{"formula": "KGeBrF2", "sg": "P21/m", "xc": "r²SCAN+rVV10", "Fröhlich electron–LO-phonon coupling constant α for the conduction band": 5.45, "Fröhlich polaron binding energy for electrons [meV]": 166.9, "Fröhlich hole–LO-phonon coupling constant α": 6.43, "average LO phonon energy [meV]": 28, "zero-frequency permittivity ε(0) used in polaron modelling": 6.8}
{"formula": "TiPdB", "sg": "Cmcm", "xc": "r2SCAN meta-GGA", "ω_max(Γ) without LO-TO splitting [cm^-1]": 865, "wavenumber of the softest optical phonon [cm^-1]": 126, "phonon ω_rms [cm^-1]": 377}
{"formula": "Bi2Tl", "sg": "Cmmm", "xc": "anisotropic Eliashberg theory in PBEsol", "critical temperature within the anisotropic Migdal–Eliashberg formalism [K]": 4.6, "experiment": "Bi2Tl (phase not stated): superconducting temperature 6.5 K"}
{"formula": "Mo6ScS8", "sg": "R-3", "xc": "r²SCAN+rVV10", "net transport spin polarization along the majority-spin direction [%]": 0.0, "Fermi velocity (RMS average) [10⁵ m/s]": 2.40, "smallest principal plasma frequency [eV]": 1.10, "ρλ product [10⁻¹⁶ Ω m²]": 45.3, "resistivity × electron MFP, best axis [10⁻¹⁶ Ω m²]": 21.6, "ρ × λ (worst-case axis) [10⁻¹⁶ Ω m²]": 100.4}
{"formula": "Cu4RbPoS2", "sg": "P4/mmm", "xc": "r2SCAN meta-GGA", "crystal density [g/cm³]": 6.32, "energy above the convex hull of competing phases [meV per atom]": 26, "cohesive energy [eV/atom]": 3.48, "Fermi-level density of states [per eV per atom]": 0.14}
{"formula": "BaCd2As2", "sg": "P63/mmc", "xc": "r²SCAN+rVV10", "volume per atom [Å³ per atom]": 27.2}
{"formula": "ZnNaP", "sg": "P6_3/mmc", "xc": "r2SCAN meta-GGA", "electron effective mass [m₀]": 0.33}
{"formula": "cubic ZrO2", "xc": "r²SCAN+rVV10", "net spin moment [μB per atom]": 0.00}